First-principles data

I6 Mn1 Rb2 Sn1 (R-3) by r2SCAN+U+rVV10 -> distance to the next valence band of its spin 0.17 eV
Ca1 Fe4 Si6 (I-42m) by r2SCAN -> distance to the next valence band of its spin 0.02 eV
Cl6 Sr1 Tl2 V1 (R-3) by r2SCAN+U+rVV10 -> distance to the next valence band of its spin 0.00 eV
K2 Np1 Se3 (C2/m) by r2SCAN+rVV10 -> distance to the next valence band of its spin 0.00 eV
Ba2 O6 Pd1 Pu1 (Fm-3m) by r2SCAN -> distance to the next valence band of its spin 0.18 eV
Co1 H2 Na2 O6 P2 (P212121) by r2SCAN+U -> distance to the next valence band of its spin 0.00 eV
SrCo2(HAsO4)(AsO4)(OH)·H2O (P21/c) by r2SCAN+U -> distance to the next valence band of its spin 0.07 eV
Np1 Rb3 Sc2 Te6 (C2/m) by r2SCAN+rVV10 -> distance to the next valence band of its spin 0.18 eV
KZnPuCl6 (P-31c) by r2SCAN+rVV10 -> distance to the next valence band of its spin 0.00 eV, distance to the valence top of the other spin 2.45 eV
Mn1 Mo1 O6 Ta1 (P42nm) by r2SCAN+U -> distance to the next valence band of its spin 0.23 eV
Li4 Mn1 O6 Rh1 (C2) by r2SCAN+U -> distance to the next valence band of its spin 0.18 eV
AlTiV2O6 (R3) by r2SCAN+U -> distance to the next valence band of its spin 0.09 eV
Br5 Cs2 I1 Re1 (I4mm) by r2SCAN+rVV10 -> distance to the next valence band of its spin 0.00 eV
K2 Np1 Sc2 Se6 (C2/m) by r2SCAN+rVV10 -> distance to the next valence band of its spin 0.03 eV
MnTiO3 (Pnma) by r2SCAN+U -> distance to the next valence band of its spin 0.00 eV
BaZnMnTe3 (Cmcm) by r2SCAN+rVV10 -> distance to the next valence band of its spin 0.20 eV